Within r2SCAN+rVV10, LaSnSb [Cmcm] is found to have a reflectance (450 nm) of 52 %, a reflectance (550 nm) of 59 %, a reflectance (633 nm) of 58 % and a reflectance (650 nm) of 57 %.

Sc4GeC2Sb [P-6m2] was studied in r²SCAN, where its shear modulus equals 69.4 GPa, its Young's modulus equals 171 GPa, its Poisson ratio equals 0.23, its density equals 4.77 g/cm³, its hydrostatic bulk modulus equals 108 GPa and its universal anisotropy index equals 0.03.

Within r²SCAN, hexagonal AlCe₃CrS₇ [P6₃, No. 173] is found to have a nearest neighbours (Al–S) of 2.22 Å, a nearest neighbours (Cr–S) of 2.52 Å and a nearest neighbours (Ce–S) of 2.86 Å.

triclinic Cr₂CuFeO₇ [P1, No. 1] was studied in r2SCAN+SOC, where its orbital moments (spins along [0.98 1 −0.89], Cu) equals 0.028 μB, its orbital moments (spins along [0.98 1 −0.89], Fe) equals 0.020 μB, its orbital moments (spins along [0.66 0.68 1], Cu) equals 0.042 μB and its orbital moments (spins along [0.66 0.68 1], Fe) equals 0.019 μB.

Within r²SCAN, monoclinic In₅Se [C2/m, No. 12] is found to have an interband ε2 (3 eV) of 12 and an interband ε2 (5 eV) of 3.4.

Within r²SCAN, Ca2Ni4GaAs3 [P-4m2] is found to have an elastic constant (C11) of 176 GPa, an elastic constant (C12) of 52.6 GPa, an elastic constant (C13) of 91.7 GPa, an elastic constant (C33) of 165 GPa, an elastic constant (C44) of 54.2 GPa and an elastic constant (C66) of 37.9 GPa.

Within r2SCAN shifted to the HSE06 gap+SOC, tetragonal ClITl [I4/mmm, No. 139] is found to have a refractive index at 589 nm (across c) of 2.10 and a refractive index at 589 nm (along c) of 3.22.

Within r²SCAN, FePt6Cu5 [Immm] is found to have a states at the Fermi level per eV per atom of its element (Fe 3d) of 0.35, a states at the Fermi level per eV per atom of its element (Pt 5d) of 0.41 and a states at the Fermi level per eV per atom of its element (Cu 3d) of 0.23.